Calculated properties

formula	space group	theory	result
Ag2PbS3	#36	r²SCAN	isotropic shear modulus μ (Hill approximation) 10.84 GPa; VRH-averaged elastic modulus E 30.40 GPa; Poisson's ratio (Hill) 0.402; longitudinal sound speed in the polycrystalline material 3.429 km/s; polycrystalline transverse sound velocity 1.387 km/s; Debye temperature ΘD from the average sound velocity 158.9 K
CaAs2	#11	PET-OMat-S (machine-learned potential)	isotropic shear modulus μ (Hill approximation) 28.23 GPa; VRH-averaged elastic modulus E 69.99 GPa; Poisson's ratio (Hill) 0.240; longitudinal sound speed in the polycrystalline material 4.270 km/s; polycrystalline transverse sound velocity 2.499 km/s; Debye temperature ΘD from the average sound velocity 289.0 K
MgAl2B2O7	#155	PET-MAD-S 1.6 (machine-learned potential)	isotropic shear modulus μ (Hill approximation) 45.83 GPa; VRH-averaged elastic modulus E 121.7 GPa; C11 256.6 GPa; C12 72.54 GPa; C13 46.46 GPa; C33 223.6 GPa
MgTlInZnF6	#216	HISS+SOC	isotropic shear modulus μ (Hill approximation) 34.83 GPa; VRH-averaged elastic modulus E 91.18 GPa; highest phonon frequency at q = 0 for the cell used in the calculation 463.6 cm-1; ΔH_mix relative to MgTl2ZnF6 (Fm-3m) and MgIn2ZnF6 (Fm-3m) -0.134 meV/atom; Poisson's ratio (Hill) 0.309; longitudinal sound speed in the polycrystalline material 4.487 km/s
cesium metaniobate (CsNbO3)	#99	PBEsol	isotropic shear modulus μ (Hill approximation) 31.10 GPa; VRH-averaged elastic modulus E 81.15 GPa; C11 148.3 GPa; C12 95.90 GPa; C13 46.13 GPa
Li2SrCaSb2	P-3m1	PET-MAD-S 1.6 (machine-learned potential)	isotropic shear modulus μ (Hill approximation) 28.43 GPa; VRH-averaged elastic modulus E 67.49 GPa; C11 85.49 GPa; C12 17.93 GPa; C13 19.39 GPa; C33 48.93 GPa
NbMo2C2N	#38	PET-OMat-S (machine-learned potential)	isotropic shear modulus μ (Hill approximation) 212.0 GPa; VRH-averaged elastic modulus E 524.5 GPa; Poisson's ratio (Hill) 0.237; longitudinal sound speed in the polycrystalline material 8.580 km/s; polycrystalline transverse sound velocity 5.036 km/s; Debye temperature ΘD from the average sound velocity 754.5 K
LiZn2ScSe4	#121	MACE-MPA-0 (machine-learned potential)	isotropic shear modulus μ (Hill approximation) 14.72 GPa; VRH-averaged elastic modulus E 39.41 GPa; C11 50.96 GPa; C12 34.94 GPa; C13 34.54 GPa; C33 56.74 GPa